Calculated properties

formula & space group & method & result & expt. \\
\hline
SrNi2As4 & I4/mmm & DFT-r2SCAN & shear elastic modulus 25 GPa; elastic modulus (E) 67 GPa & - \\
Ni$_4$Co$_3$LiSi$_{14}$ & R3 & phonons alone in PBEsol, at 300 K & electron mean free path at 300 K 30.6 nm & - \\
Sn$_3$Ca$_2$O$_8$ & R$\bar{3}$m & DFT-HSE06 & calculated E$_g$^dir 4.38 eV & - \\
cristobalite-type boron phosphate & - & r2SCAN+rVV10 & D$_{calc}$ 2.85 g cm⁻³; E$_{hull}$ (compound itself excluded from the hull) -182 meV per atom; E$_{coh}$ 6.06 eV/atom & density 2.807 g/cm³ (tetragonal, X-ray density, hydrothermally grown) \\